Simulation summary

Within PBEsol, the neutral point defect Vac_{Ca} (12-fold site) in monoclinic Ca6ZnAl [C2/m, #12] (32-site supercell, all Δμ = 0 relative to the elemental phases) is found to have a formation energy of 1.13 eV.
The neutral point defect Vac_{O} (3-fold site) in hexagonal RbScSe2O6 [P63mc, #186] (40-site supercell, all Δμ = 0 relative to the elemental phases) was studied in r2SCAN+rVV10 (remark: doubtful: it includes the strain energy of another functional's geometry), where its formation energy equals 3.14 eV.
Within HSE06, a neutral Pd vacancy (site 2 of 3) in Pd5Ag [P4/mmm] (54-atom cell, Pd-rich) (remark: doubtful: it includes the strain energy of another functional's geometry) is found to have a formation energy of 1.35 eV.
A neutral W-on-Ta antisite (site 2 of 3) in Ta2NbW3 [Cmmm] (36-atom cell, from the pure elements) was studied in PET-OMat-S (machine-learned potential), where its formation energy equals -0.03 eV.
The neutral point defect Si_{Al} in tetragonal NaAlSi [P4/nmm, #129] (24-site supercell, all Δμ = 0 relative to the elemental phases) was studied in MS2 (remark: doubtful: it includes the strain energy of another functional's geometry), where its formation energy equals 0.93 eV.
Within r2SCAN, the neutral point defect Al_{La} in tetragonal La2Pd4AuAl3 [P-4m2, #115] (40-site supercell, all Δμ = 0 relative to the elemental phases) is found to have a formation energy of 2.52 eV.
The neutral point defect Vac_{Mg} in tetragonal MgZr2Pt2 [P4/mbm, #127] (30-site supercell, all Δμ = 0 relative to the elemental phases) was studied in HSE06 (remark: doubtful: it includes the strain energy of another functional's geometry), where its formation energy equals 2.27 eV.
The neutral point defect Vac_{As} in trigonal GaAl3N3As [P3m1, #156] (32-site supercell, all Δμ = 0 relative to the elemental phases) was studied in r2SCAN+SOC, where its formation energy equals -0.32 eV.
Within HSE06, the neutral point defect Vac_{Pt} in tetragonal Rb2PtH4 [P42/mnm, #136] (56-site supercell, all Δμ = 0 relative to the elemental phases) (remark: doubtful: it includes the strain energy of another functional's geometry) is found to have a formation energy of 3.33 eV.
The neutral point defect Co_{Sn} in trigonal Zr3CoAl3Sn2 [P31m, #157] (27-site supercell, all Δμ = 0 relative to the elemental phases) was studied in r2SCAN, where its formation energy equals 0.36 eV.
The neutral point defect Vac_{Hf} in tetragonal Hf2ZrPd9 [P4/mmm, #123] (24-site supercell, all Δμ = 0 relative to the elemental phases) was studied in PBEsol, where its formation energy equals 4.17 eV.
Within r2SCAN, the neutral point defect Vac_{Cl} (site 3 of 3) in monoclinic TlZnCl3 [Cc, #9] (30-site supercell, all Δμ = 0 relative to the elemental phases) is found to have a formation energy of 3.76 eV.
The neutral point defect H_{i} in monoclinic K2CdPbO4 [P2/m, #10] (32-site supercell, all Δμ = 0 relative to the elemental phases) was studied in r2SCAN+rVV10 (remark: doubtful: it includes the strain energy of another functional's geometry), where its formation energy equals -0.01 eV.
The neutral point defect Si_{Ge} (next to 1 C) in trigonal Ge3Si2C [P3m1, #156] (54-site supercell, all Δμ = 0 relative to the elemental phases) was studied in HSE06 (remark: doubtful: it includes the strain energy of another functional's geometry), where its formation energy equals -0.47 eV.
A neutral Pt interstitial in Sr2Pt3Sn [R-3m] (24-atom cell, from the pure elements) was studied in LDA (remark: doubtful: it includes the strain energy of another functional's geometry), where its formation energy equals 2.36 eV.
A neutral Ga vacancy in In2GaP3 [Pmn21] (24-atom cell, from the pure elements) was studied in PBEsol, where its formation energy equals 3.42 eV.
A neutral Pd vacancy (next to 4 Mg and 8 Pd) in MgNbPd6 [P4/mmm] (32-atom cell, from the pure elements) was studied in SevenNet-0 (machine-learned potential), where its formation energy equals 1.05 eV.
Within r2SCAN, the neutral point defect Ga_{Sb} in trigonal RbGaSbH [P3m1, #156] (36-site supercell, all Δμ = 0 relative to the elemental phases) is found to have a formation energy of 1.62 eV.
Within r2SCAN+rVV10, a neutral Te vacancy (site 3 of 3) in Mo2Re2S5Te3 [Pm] (48-atom cell, from the pure elements) is found to have a formation energy of 0.86 eV.
Within PBEsol, a neutral P vacancy (4-fold site) in Y2MnNi4P3 [P-4m2] (40-atom cell, from the pure elements) is found to have a formation energy of 4.30 eV.
The neutral point defect Cu_{Ti} in orthorhombic TiNi2CuAl2 [Amm2, #38] (24-site supercell, all Δμ = 0 relative to the elemental phases) was studied in r2SCAN, where its formation energy equals 0.23 eV.
A neutral Hf vacancy (3-fold site) in Hf4ZnN2 [P21/m] (28-atom cell, from the pure elements) was studied in r2SCAN+SOC (remark: doubtful: it includes the strain energy of another functional's geometry), where its formation energy equals 2.82 eV.
Within HSE06, the neutral point defect Vac_{S} in trigonal CsCu3S2 [P-3m1, #164] (36-site supercell, all Δμ = 0 relative to the elemental phases) (remark: doubtful: it includes the strain energy of another functional's geometry) is found to have a formation energy of 3.19 eV.
The neutral point defect Vac_{As} in orthorhombic MgRuAs [Pnma, #62] (24-site supercell, all Δμ = 0 relative to the elemental phases) was studied in r2SCAN+SOC (remark: doubtful: it includes the strain energy of another functional's geometry), where its formation energy equals 2.88 eV.
The neutral point defect Vac_{Zr} in cubic Mg3ZrIr4 [Im-3m, #229] (32-site supercell, all Δμ = 0 relative to the elemental phases) was studied in HSE06 (remark: doubtful: it includes the strain energy of another functional's geometry), where its formation energy equals 6.05 eV.
A neutral Mo-on-W antisite (14-fold site) in TaW2Mo [P4mm] (32-atom cell, from the pure elements) was studied in PBEsol, where its formation energy equals -0.08 eV.
The neutral point defect In_{Sb} (site 3 of 3) in trigonal In3AlAsSb3 [P3m1, #156] (32-site supercell, all Δμ = 0 relative to the elemental phases) was studied in r2SCAN+SOC (remark: doubtful: it includes the strain energy of another functional's geometry), where its formation energy equals 1.45 eV.
Within PET-OMat-S (machine-learned potential), the neutral point defect Ni_{Mg} in tetragonal MgRh4NiIn2 [P4/mmm, #123] (32-site supercell, all Δμ = 0 relative to the elemental phases) is found to have a formation energy of 1.81 eV.
Within PBEsol+D3, the neutral point defect Vac_{Ge} (site 3 of 5) in monoclinic SiGe5N8 [Pm, #6] (28-site supercell, all Δμ = 0 relative to the elemental phases) (remark: doubtful: it includes the strain energy of another functional's geometry) is found to have a formation energy of 9.16 eV.
Within r2SCAN, the neutral point defect Vac_{Cu} in trigonal Ca2MgCu2 [P-3m1, #164] (30-site supercell, all Δμ = 0 relative to the elemental phases) (remark: doubtful) is found to have a formation energy of 0.10 eV.
The neutral point defect Vac_{Sc} (next to 4 As and 2 Se) in tetragonal Sc5As4Se [I4/m, #87] (30-site supercell, all Δμ = 0 relative to the elemental phases) was studied in PBEsol, where its formation energy equals 3.91 eV.
The neutral point defect Vac_{Ge} (site 4 of 4) in monoclinic SnGe4 [C2/m, #12] (30-atom supercell, Sn-rich conditions) was studied in mBEEF (remark: doubtful: it includes the strain energy of another functional's geometry), where its formation energy equals 2.94 eV.